Formula; Space group; Functional; Result
Ca2Zn3La; P4/mmm; DFT-LDA; atomic volume 23 Å3/atom
Sr4ZnMg; P4/mmm; DFT (PBEsol); lowest zone-centre optic mode frequency (negative when imaginary) 41.76 1/cm